{"compound": "Co4Ni", "space_group": "Immm", "system": "+2.4% biaxial strain in the (100) plane", "method": "PBEsol+DMFT", "largest long-lived d-shell local moment in the paramagnetic state [μB]": 1.020, "largest instantaneous d-shell magnetic moment [μB]": 1.689, "effective mass enhancement": 2.613}
{"compound": "CaZrP2", "space_group": "R-3m", "method": "GGA-PBEsol", "stiffness matrix element C13 [GPa]": 58.88, "stiffness matrix element C33 [GPa]": 142.9, "stiffness matrix element C44 [GPa]": 72.29, "Poisson's ratio (Voigt–Reuss–Hill average)": 0.236, "vL (polycrystal) [km/s]": 6.421, "transverse wave speed cT in a polycrystalline solid [km/s]": 3.775}
{"compound": "VAlO2", "space_group": "R-3m", "method": "HSE", "remark": "doubtful: the cells may be in different spin or electronic states, so their differences needn't come from the stated change", "formation energy from the elements [eV/atom]": -1.91}
{"compound": "B5PAs3Sb", "space_group": "R3m", "method": "r²SCAN", "frequency of the lowest Γ-point optical mode (negative values denote imaginary frequencies) [cm-1]": 86.52, "lattice thermal conductivity at room temperature, averaged over x, y and z [W m-1 K-1]": 228.4, "κL (⊥ c, 300 K) [W m-1 K-1]": 299.5, "average κL at room temperature (isotopically pure) [W m-1 K-1]": 256.8}